Q: What does r2SCAN+D3(BJ) give for AlInSe3 (space group Cmc21, orthorhombic)?
A: The m_e* is 0.21 mₑ.

Task: estimate the mBJ result for CdHgZn3Se5 (space group Imm2) (+2% biaxial strain in the (001) plane).
Answer: m_e* 0.17 mₑ

Q: What does MVS give for YbNaO2 (space group R-3m, rhombohedral)?
A: The m_e* is 0.41 mₑ.

Q: What does rVV10 give for C10H10Cl2CdN6O2 (space group P-1) (remark: doubtful: the cell isn't fully relaxed)?
A: The m_e* is 4.14 mₑ.

Task: estimate the PBEsol result for Mg3BeS2Se2 (space group R3m, rhombohedral) ((10-10) biaxial strain, ε_∥ = -2.25%, ε_⊥ = 0) (remark: doubtful).
Answer: m_e* 0.25 mₑ

Task: estimate the optB86b-vdW result for CdGeO3 (space group R-3c, rhombohedral).
Answer: m_e* 0.19 mₑ

Q: What does PBEsol give for CsB3S5 (space group P1, triclinic)?
A: The m_e* is 1.05 mₑ.

Q: What does HSE06 give for Hg4PbS3Se2 (space group Imm2, orthorhombic)?
A: The m_e* is 0.15 mₑ.